First-principles data

According to r2SCAN, parkerite-type Bi2Ni3Se2 (r2SCAN structure, axes c < b < a) has a mean Fermi velocity v_F of 5.98 ×10⁵ m/s.